## Li2GeO3 (Cmc21)
DFT-r2SCAN results
density: 3.53 g/cm³
energy above competing phases: 5 meV/atom
cohesive energy: 4.72 eV/atom
experiment: density = 3.5 g/cm³ (single crystal, 293 K, ultrasonic velocity)

## CoBO3 (R-3c)
DFT-r2SCAN results
bulk modulus: 243 GPa

## monoclinic Ba2TcO4 (C2/m, no. 12)
DFT-HSE06 results
formation energy: -2.13 eV/atom

## tetragonal V5ZnB4 (P4/m, no. 83)
DFT-PBE results
net magnetic moment: 0.00 μB/atom

## CuInTe2 (I-42d), (110) surface
DFT-r2SCAN results
ionization energy: 4.82 eV

## Ba2CuMoO6 (I4/mmm)
DFT-HSE06 results
computed band gap: 3.00 eV

## trigonal SrTiTeO6 (P312, no. 149)
DFT-HSE06 results
computed band gap: 4.39 eV

## monoclinic Tl2Hg3Te4 (C2/c, no. 15)
DFT-PBE results
density: 7.91 g/cm³
energy above competing phases: 14 meV/atom
cohesive energy: 1.78 eV/atom

## monoclinic Na2TiO3 (Cc, no. 9)
DFT-HSE06 results
formation energy: -2.48 eV/atom
experiment: Na2TiO3 (phase not stated): formation enthalpy = -1591.2 kJ/mol (298 K)

## triclinic VMo2S4 (P-1, no. 2)
DFT-r2SCAN results
formation energy: -0.99 eV/atom

## hexagonal KZnSb (P-6m2, no. 187)
DFT-HSE06 results
computed least direct gap: 1.24 eV
density: 3.90 g/cm³
energy above competing phases: 13 meV/atom

## cubic NbCo2Zn (Fm-3m, no. 225)
r²SCAN+rVV10 results
volume: 12.9 Å³/atom